Simulation summary

At the HSE06 hybrid DFT level, Cu<sub>3</sub>PS<sub>4</sub> (P-43m, #215) shows a theoretical E<sub>g</sub> of 0.8 eV.